First-principles data

## Hf₀.₅Zr₀.₅O₂ (polar orthorhombic Pca2₁) doped with Y on 6.25% of the cation sublattice and charge-balanced by vacancies on 1.56% of O sites, (111) film, in-plane biaxial strain -1%, a single quasi-random Hf₁₅Zr₁₅Y₂O₆₃ configuration, best (lowest) unconstrained path found for reversing P in 32 f.u.
r2SCAN+rVV10 results
transition-state volume per cation: 33.56 Å^3
calculated electronic band gap (at the transition state): 4.20 eV

## β-silicon nitride (space group #176), Zr_Si defect, total magnetization (μB): 0 for q = 0, 1 for q = -1
HISS results
mass-weighted displacement ΔQ between charge states 0 and -1: 1.77 amu^½ Å
maximum ionic displacement between the 0 and -1 charge states: 0.15 Å